First-principles data

According to DFT-HSE06, the point defect Nb(i) in NbInO4 (space group C2/m, No. 12) has a (5+/4+) CTL above the VBM of 2.41 eV, a (5+/4+) CTL below the CBM of 2.65 eV, a (4+/3+) CTL above the VBM of 2.74 eV, a (4+/3+) CTL below the CBM of 2.31 eV, a (3+/2+) CTL above the VBM of 3.09 eV and a (3+/2+) CTL below the CBM of 1.96 eV.